A surface N atom (bonded to 2 Al, and to S of the adsorbate; 0.4 Å above the adsorbate-free surface's top heavy atom) beside reacted SF6 (split into F3S (on N) and 3 × F (on Al)) on pristine AlN (10-10) facet (adsorbed at a surface density of 1.08 × 10¹⁴ per cm²) was studied in HSE06 ΔSCF on r2SCAN+rVV10 geometries (remark: its lab check passed, but had no case like this; other products may be lower; less sure, as electrons probably drifted into a level that the hole pulls down), where its BE(N 1s) relative to E_vac of the surface prior to adsorption (single-line experimental calibration) equals 405.39 eV and its N 1s core-level shift with respect to the substrate line equals 4.26 eV.

Within r2SCAN ΔSCF on r2SCAN+rVV10 geometries, an N atom (bonded to 2 C and Si) of intact adsorbed SiH3(NiPr2) on bare RuAl(110) (coverage 1.00 per nm²) (remark: its lab check passed, but had no case like this; at best metastable, as a reacted form is lower) is found to have a N 1s core-level binding energy relative to E_F (calibrated against one experimental peak) of 398.43 eV.

A surface N atom (bonded to 2 H and Si, and to Hf of the adsorbate; donating an H bond to N; 0.2 Å above the adsorbate-free surface's top heavy atom) beside the adsorbed product of the step N-Hf(NEtMe)3* + N2H4 → N-Hf(NEtMe)2(NHNH2)* + HNEtMe (earlier: Hf(NEtMe)4 binds at N-H and loses NEtMe as HNEtMe) on β-Si3N4(0001) with 6.0 NH2 and 6.0 NH per nm² (coverage 0.67 per nm²) was studied in HSE06 ΔSCF on r2SCAN+rVV10 geometries (remark: its lab check passed, but had no case like this; the product may have lower forms), where its BE(N 1s) relative to E_vac of the surface prior to adsorption (single-line experimental calibration) equals 402.26 eV and its N 1s core-level shift with respect to the substrate line equals 1.82 eV.

Within HSE06 ΔSCF on r2SCAN+rVV10 geometries, a surface N atom (bonded to H and 2 Si; 1.5 Å below the surface's top heavy atom) of amorphous Si2N2O with 1.7 NH2, 3.4 OH and 3.4 NH per nm² (remark: its lab check passed, but had no case like this; one small patch, and a learned potential made the glass; the surface is metastable, as it has a lower form) is found to have a binding energy E_b of the nitrogen 1s level with respect to the vacuum level on a scale anchored to one measured peak of 403.28 eV and a N 1s core-level shift with respect to the substrate line of 1.02 eV.

Within r2SCAN ΔSCF on r2SCAN+rVV10 geometries, an N atom (in C2H6N; bonded to 2 C, and to 2 Mo of the surface) of the adsorbed product of the step SiMe3* → SiMe2* + Me* (earlier: SiMe3(NMe2) dissociates at its bond to NMe2) on Mo(110) (clean surface) (adsorbed at a surface density of 0.89 × 10¹⁴ per cm²) (remark: its lab check passed, but had no case like this; the product may have lower forms) is found to have a N 1s core-level binding energy relative to E_F (calibrated against one experimental peak) of 398.44 eV.

A surface N atom (bonded to 6 Ti; 2.3 Å below the surface's top heavy atom; one of 12 alike) of TiN(111), with a full layer of F in the places of the next N was studied in PBEsol ΔSCF on r2SCAN+rVV10 geometries (remark: its lab check passed, but had no case like this; an idealized termination), where its N 1s core-level binding energy relative to E_F (calibrated against one experimental peak) equals 397.86 eV and its N 1s core-level shift with respect to the substrate line equals 0.42 eV.

An N atom (bonded to 2 C and Zr; one of 2 alike) of intact adsorbed Zr(NMe2)4 on OH-terminated amorphous HfO2 (6.7 OH nm⁻²) (adsorbed at a surface density of 0.84 × 10¹⁴ per cm²) was studied in r2SCAN ΔSCF on r2SCAN+rVV10 geometries (remark: its lab check passed, but had no case like this; one small patch, and a learned potential made the glass; at best metastable, as a reacted form is lower; a bond of the surface opens), where its BE(N 1s) relative to E_vac of the surface prior to adsorption (single-line experimental calibration) equals 402.15 eV.

An N atom (in C6H18N3Si; bonded to 2 C and Si; one of 2 alike) of reacted SiH(NMe2)3 (split into C6H18N3Si (on O and Zn) and H (on Ga)) on bare amorphous InGaZnO4 (coverage 0.86 per nm²) was studied in HSE06 ΔSCF on r2SCAN+rVV10 geometries (remark: its lab check passed, but had no case like this; one small patch, and a learned potential made the glass; other products may be lower), where its BE(N 1s) relative to E_vac of the surface prior to adsorption (single-line experimental calibration) equals 404.42 eV.

Within HSE06 ΔSCF on r2SCAN+rVV10 geometries, an N atom (in C3H8N; bonded to 2 C, and to Si of the surface) of reacted Hf(NEtMe)4 (split into C6H16HfN2 (on O and Si) and 2 × C3H8N (on Si)) on dehydrated a-SiO2 surface carrying free OH groups (1.4 per nm²) alongside strained, exposed Si atoms (adsorbed at a surface density of 0.69 × 10¹⁴ per cm²) (remark: its lab check passed, but had no case like this; one small patch, and a learned potential made the glass; the surface is metastable, as it has a lower form; other products may be lower) is found to have a BE(N 1s) relative to E_vac of the surface prior to adsorption (single-line experimental calibration) of 403.80 eV.

An N atom (bonded to 2 C and Si, and to Ga of the surface) of intact adsorbed SiMe3(NMe2) on pristine GaAs (110) facet (adsorbed at a surface density of 0.74 × 10¹⁴ per cm²) was studied in r2SCAN ΔSCF on r2SCAN+rVV10 geometries (remark: its lab check passed, but had no case like this), where its BE(N 1s) relative to E_vac of the surface prior to adsorption (single-line experimental calibration) equals 404.43 eV.

Within PBEsol ΔSCF on r2SCAN+rVV10 geometries, an N atom (bonded to 2 C and Ti, and to Ir of the surface; one of 3 alike) of intact adsorbed Ti(NMe2)4 on Ir(111) (clean surface) (adsorbed at a surface density of 0.98 × 10¹⁴ per cm²) (remark: its lab check passed, but had no case like this) is found to have a N 1s core-level binding energy relative to E_F (calibrated against one experimental peak) of 398.85 eV.

An N atom (bonded to H and 2 C, and to Si of the surface) of intact adsorbed HNEt2 on clean Si-Co-Si trilayer-terminated CoSi2(111) (adsorbed at a surface density of 0.91 × 10¹⁴ per cm²) was studied in r2SCAN ΔSCF on r2SCAN+rVV10 geometries (remark: its lab check passed, but had no case like this), where its N 1s core-level binding energy relative to E_F (calibrated against one experimental peak) equals 400.46 eV.

Within RPBE ΔSCF on r2SCAN+rVV10 geometries, an N atom (bonded to 2 H and C) of gaseous butylamine (BuNH2) (isolated molecule) is found to have a binding energy E_b of the nitrogen 1s level with respect to the vacuum level on a scale anchored to one measured peak of 404.71 eV and a nitrogen 1s core-electron binding energy shift (ΔCEBE) from N bonded to 3 H in gaseous NH3 of -0.81 eV.

Within PBEsol ΔSCF on r2SCAN+rVV10 geometries, an N atom (in C7H11HfN; bonded to 2 C and Hf, and to Zr of the surface) of the adsorbed product of the step O-H* + O-Hf(C5H5)(NMe2)2* → (O)2Hf(C5H5)(NMe2)* + HNMe2 (earlier: HfCp(NMe2)3 binds at O-H and loses NMe2 as HNMe2) on OH-terminated m-ZrO2(-111) (4.5 bridging OH nm⁻²) (adsorbed at a surface density of 0.75 × 10¹⁴ per cm²) (remark: its lab check passed, but had no case like this; the product may have lower forms) is found to have a BE(N 1s) relative to E_vac of the surface prior to adsorption (single-line experimental calibration) of 403.04 eV.

An N atom (bonded to 3 C and Al) of gaseous (ethyldimethylamine)trihydridoaluminium (AlH3(NEtMe2)) (isolated molecule) was studied in RPBE ΔSCF on r2SCAN+rVV10 geometries (remark: its lab check passed, but lacked some of these elements), where its binding energy E_b of the nitrogen 1s level with respect to the vacuum level on a scale anchored to one measured peak equals 406.28 eV and its nitrogen 1s core-electron binding energy shift (ΔCEBE) from N bonded to 3 H in gaseous NH3 equals 0.76 eV.

Within PBEsol ΔSCF on r2SCAN+rVV10 geometries, an N atom (bonded to 3 Si, and to W of the surface) of intact adsorbed trisilylamine on bare W(110) (coverage 0.88 per nm²) (remark: its lab check passed, but had no case like this; partly dissociated, with a bond stretched by over 18%; at best metastable, as a reacted form is lower) is found to have a N 1s core-level binding energy relative to E_F (calibrated against one experimental peak) of 397.61 eV.